With B2GP-PLYP-D3(BJ)//ωB97X-D3(BJ), we obtain for the gas-phase dissociative electron attachment e⁻ + SiF2Br → SiF2⁻ + Br (remark: not checked against measurements) a reaction threshold energy from thermochemistry at 0 K of 1.67 eV.
Calculations on TaF₂⁺ formation from gas-phase TaF₃ (e⁻ + TaF₃ → TaF₂⁺ + F + 2e⁻) with PBE0-D3(BJ)//ωB97X-D3(BJ) (remark: not checked against measurements) yield a reaction threshold energy from thermochemistry at 0 K of 14.42 eV.
With PBE0-D3(BJ)//ωB97X-D3(BJ), we obtain for dissociative electron capture by CF₃CF=CHF in the gas phase to give CF₃CFCH⁻ and atomic fluorine (parent molecule: (Z)-1,2,3,3,3-pentafluoropropene) (remark: not checked against measurements) a reaction threshold energy from thermochemistry at 0 K of 3.04 eV.
With ωB97M-V//ωB97X-D3(BJ), we obtain for the gas-phase dissociative electron attachment e⁻ + ZnEt(SiMe3) → Zn(SiMe3) + C2H5⁻ (remark: not checked against measurements) a reaction threshold energy from thermochemistry at 0 K of 2.96 eV.
With r²SCAN-D4//ωB97X-D3(BJ), we obtain for the capture of a free electron by vapor-phase ZnCl(NSi₂H₆) with dissociation to ZnCl⁻ + NSi₂H₆ (remark: not checked against measurements) a reaction threshold energy from thermochemistry at 0 K of 1.60 eV.
Calculations on the gas-phase dissociative electron attachment e⁻ + BEt3 → BEt2 + C2H5⁻ with B2GP-PLYP-D3(BJ)//ωB97X-D3(BJ) (remark: not checked against measurements) yield a reaction threshold energy from thermochemistry at 0 K of 4.49 eV.
With ωB97M-V//ωB97X-D3(BJ), we obtain for the gas-phase dissociative ionization e⁻ + Si(SiH3) → Si⁺ + SiH3 + 2 e⁻ (remark: not checked against measurements) a reaction threshold energy from thermochemistry at 0 K of 10.43 eV.
With r²SCAN-D4//ωB97X-D3(BJ), we obtain for the gas-phase ion-pair formation e⁻ + MeNH2 → CH2NH2⁺ + H⁻ + e⁻ (parent molecule: methylamine) (remark: not checked against measurements) a reaction threshold energy from thermochemistry at 0 K of 9.48 eV.
With ωB97M-V//ωB97X-D3(BJ), we obtain for electron-impact ion-pair formation of Ta⁺ and H⁻ from gas-phase TaH (remark: not checked against measurements; includes a large, rough spin-orbit shift; a ground state's spin is unsure; an atom's spin-orbit lowering may be too small) a reaction threshold energy from thermochemistry at 0 K of 9.28 eV.
With ωB97M-V//ωB97X-D3(BJ), we obtain for the gas-phase dissociative ionization e⁻ + AlCl(OSiMe3) → AlCl⁺ + OSiMe3 + 2 e⁻ (remark: not checked against measurements) a reaction threshold energy from thermochemistry at 0 K of 12.76 eV.
Calculations on the gas-phase dissociative electron attachment e⁻ + Ba(OH)2 → Ba(OH) + OH⁻ with PBE0-D3(BJ)//ωB97X-D3(BJ) (remark: not checked against measurements) yield a reaction threshold energy from thermochemistry at 0 K of 2.76 eV.
With r²SCAN-D4//ωB97X-D3(BJ), we obtain for the gas-phase dissociative electron attachment e⁻ + SiHMeCl → SiMeCl⁻ + H (remark: not checked against measurements) a reaction threshold energy from thermochemistry at 0 K of 1.64 eV.
Calculations on gas-phase dissociative attachment (e + AlCl₃(PH₃) → Cl + AlCl₂(PH₃)⁻, anion made up of weakly associated fragments) with r²SCAN-D4//ωB97X-D3(BJ) (remark: not checked against measurements) yield a reaction threshold energy from thermochemistry at 0 K of 3.43 eV.
Calculations on the gas-phase dissociative electron attachment e⁻ + SiF2(NCO) → SiF2 + NCO⁻ with ωB97M-V//ωB97X-D3(BJ) (remark: not checked against measurements) yield a reaction threshold energy from thermochemistry at 0 K of -0.72 eV.
Calculations on the gas-phase dissociative electron attachment e⁻ + Mg(thd)2 → Mg(thd)⁻ + thd (thd: 2,2,6,6-tetramethyl-3,5-heptanedionato) with ωB97M-V//ωB97X-D3(BJ) (remark: not checked against measurements) yield a reaction threshold energy from thermochemistry at 0 K of 4.87 eV.
With CCSD(T)//ωB97X-D3(BJ), we obtain for the gas-phase dissociative electron attachment e⁻ + SiMe(NHMe) → SiMe + NHMe⁻ (remark: not checked against measurements) a reaction threshold energy from thermochemistry at 0 K of 3.88 eV.